Simulation summary

With LDA, we obtain for Te substituting for P in K3InP2 (C2/c) (1 in 8) (remark: doubtful) a net spin moment of the cell of 0.260 μB and a largest spin moment on one atom of 0.021 μB.
Calculations on a neutral Al-site vacancy (VAl) (site 2 of 2) in AlLu3O6 (No. 148) (supercell of 40 atoms) with r²SCAN+D4 yield a net spin moment of the cell of 3 μB and a largest spin moment on one atom of 0.243 μB.
Calculations on substitutional Zn on the Bi site (ZnBi) (site 2 of 2) in Bi2O5Sr2 (No. 11) (on 1 of 8 sublattice sites) with optPBE-vdW yield a net spin moment of the cell of 1 μB and a largest spin moment on one atom of 0.341 μB.
Calculations on substitutional Pt on the Ni site (PtNi) in NiPd7 (No. 225) (on 1 of 4 sublattice sites) with GGA-PBEsol (remark: doubtful) yield a net spin moment of the cell of 9.671 μB.
Calculations on Cd substituting for Al (site 2 of 3) in ScGa3Al3N7 (Cm) (1 in 9) with r²SCAN+rVV10 yield a net spin moment of the cell of 1 μB and a largest spin moment on one atom of 0.426 μB.
With rVV10, we obtain for Ir substituting for Hg in HgO (P3221) (8.33% Ir) (remark: doubtful: the moment doesn't fit the electron count, so bands are partly filled on this k-mesh) a net spin moment of the cell of 1.232 μB and a largest spin moment on one atom of 0.686 μB.
Calculations on Co substituting for Ru in FeSi-type RuSi (P213) (1 in 16) with BLYP yield a net spin moment of the cell of 1 μB and a largest spin moment on one atom of 0.572 μB.
With SOGGA, we obtain for a neutral Hg-site vacancy (VHg) in ordered Mg0.5Hg0.5S (No. 122) (supercell of 40 atoms) (remark: doubtful: the moment doesn't fit the electron count, so bands are partly filled on this k-mesh) a net spin moment of the cell of 1.852 μB and a largest spin moment on one atom of 0.164 μB.
Calculations on substitutional Sn on the P site (SnP) in N12P6SZn4 (No. 217) (on 1 of 12 sublattice sites) with GGA-PBEsol yield a net spin moment of the cell of 1 μB and a largest spin moment on one atom of 0.060 μB.
With LDA, we obtain for substitutional Ge on the As site (GeAs) (site 2 of 6) in Al2As3In (No. 156) (on 1 of 24 sublattice sites) (remark: doubtful) a net spin moment of the cell of 0.315 μB and a largest spin moment on one atom of 0.015 μB.
With r²SCAN, we obtain for substitutional Mo on the Sr site (MoSr) in SrAl4O7 (strontium dialuminate) (No. 15) (on 1 of 4 sublattice sites) a net spin moment of the cell of 4 μB and a largest spin moment on one atom of 2.610 μB.
Calculations on N substituting for O (site 1 of 4) in MgZn3O4 (Pmc21) (6.25% N) with r²SCAN yield a net spin moment of the cell of 1.001 μB and a largest spin moment on one atom of 0.536 μB.
With HSE12, we obtain for Zr substituting for K in KNbO3 (Pm) (1 in 6) (remark: doubtful) a net spin moment of the cell of 0.000 μB and a largest spin moment on one atom of 0.000 μB.
With GGA-PBEsol, we obtain for substitutional As on the O site (As_{O}) (4-fold site) in α-zinc orthovanadate (on 1 of 16 sublattice sites) (remark: doubtful: the moment doesn't fit the electron count, so bands are partly filled on this k-mesh) a net spin moment of the cell of 0.500 μB and a largest spin moment on one atom of 0.143 μB.
Calculations on a neutral C-site vacancy (VC) in C2CuRb (No. 131) (supercell of 32 atoms) with GGA-PBEsol yield a net spin moment of the cell of 2 μB and a largest spin moment on one atom of 0.906 μB.
With GGA-PBEsol, we obtain for a neutral P-site vacancy (VP) (site 1 of 2) in ordered AlP0.6As0.4 (No. 5) (supercell of 30 atoms) a net spin moment of the cell of 0.988 μB and a largest spin moment on one atom of 0.069 μB.
Calculations on substitutional Cl on the F site (ClF) (site 1 of 3) in BF5Ni (No. 15) (on 1 of 20 sublattice sites) with r²SCAN (remark: not the ground state) yield a net spin moment of the cell of 8 μB and a largest spin moment on one atom of 1.771 μB.
Calculations on a neutral Bi-site vacancy (VBi) in Bi2MgTe4 (No. 166) (supercell of 28 atoms) with r²SCAN+D3(BJ) (remark: doubtful: the moment doesn't fit the electron count, so bands are partly filled on this k-mesh) yield a net spin moment of the cell of 2.379 μB and a largest spin moment on one atom of 0.412 μB.
Calculations on substitutional Pd on the Mg site (PdMg) in wolframite-type magnesium molybdate (No. 13) (on 1 of 4 sublattice sites) with OFR2 yield a net spin moment of the cell of 2 μB and a largest spin moment on one atom of 1.180 μB.
Calculations on a neutral N-site vacancy (VN) (site 4 of 7) in AsGa6In2N7 (No. 156) (supercell of 48 atoms) with HSE06 (remark: doubtful) yield a net spin moment of the cell of 0.500 μB and a largest spin moment on one atom of 0.053 μB.
Calculations on substitutional Ta on the Ti site (TaTi) (site 1 of 2) in GeO8Ti3 (No. 115) (on 1 of 12 sublattice sites) with r²SCAN (remark: doubtful: the moment doesn't fit the electron count, so bands are partly filled on this k-mesh) yield a net spin moment of the cell of 0.555 μB and a largest spin moment on one atom of 0.070 μB.
Calculations on a neutral interstitial Li atom (Li_{i}) in BGaIn2P4 (No. 6) (supercell of 32 atoms) with HSE06 (remark: doubtful) yield a net spin moment of the cell of 1 μB.
With LDA, we obtain for substitutional Pb on the Al site (PbAl) in Al2Ca3P4 (No. 15) (on 1 of 8 sublattice sites) a net spin moment of the cell of 0.928 μB and a largest spin moment on one atom of 0.160 μB.
With TPSS, we obtain for Bi substituting for Ni in H2NiC2N4 (Pnnm) (1 in 4) a net spin moment of the cell of 5 μB and a largest spin moment on one atom of 1.456 μB.
Calculations on a neutral Cr-site vacancy (VCr) (next to 8 Al and 6 Cr) in AlCr (No. 62) (supercell of 32 atoms) with r²SCAN (remark: doubtful: the moment doesn't fit the electron count, so bands are partly filled on this k-mesh) yield a net spin moment of the cell of 5.833 μB and a largest spin moment on one atom of 3.006 μB.
Calculations on a neutral Ga-site vacancy (VGa) (site 1 of 4) in ordered In0.375Ga0.5Al0.125Sb (No. 8) (supercell of 48 atoms) with mBEEF (remark: doubtful) yield a net spin moment of the cell of 1.022 μB and a largest spin moment on one atom of 0.142 μB.
Calculations on a neutral P-site vacancy (VP) (next to 4 B) in AlAsB2P2 (No. 4) (supercell of 48 atoms) with BEEF-vdW yield a net spin moment of the cell of 1 μB and a largest spin moment on one atom of 0.298 μB.
With r²SCAN, we obtain for substitutional Na on the Ba site (NaBa) in BaCoOS (No. 11) (on 1 of 8 sublattice sites) a net spin moment of the cell of 1 μB and a largest spin moment on one atom of 2.532 μB.
Calculations on substitutional Sb on the Sn site (SbSn) in Se4SnZr (No. 82) (on 1 of 5 sublattice sites) with GGA-PBEsol (remark: doubtful: the moment doesn't fit the electron count, so bands are partly filled on this k-mesh) yield a net spin moment of the cell of 0.704 μB and a largest spin moment on one atom of 0.063 μB.
Calculations on substitutional Li on the Be site (LiBe) in BeP2 (beryllium diphosphide) (No. 92) (on 1 of 16 sublattice sites) with GGA-PBEsol (remark: doubtful) yield a net spin moment of the cell of 0.324 μB and a largest spin moment on one atom of 0.039 μB.
Calculations on substitutional As on the S site (AsS) (site 2 of 3) in a sheet of ordered W0.5Mo0.5S1.5Se0.5 (dopant: As, 8.33%) with GGA-PBEsol (remark: doubtful) yield a net spin moment of the cell of 0.498 μB and a largest spin moment on one atom of 0.092 μB.
Calculations on substitutional Sc on the Ti site (ScTi) in lithium niobate-type magnesium metatitanate (on 1 of 8 sublattice sites) with r²SCAN yield a net spin moment of the cell of 1 μB and a largest spin moment on one atom of 0.140 μB.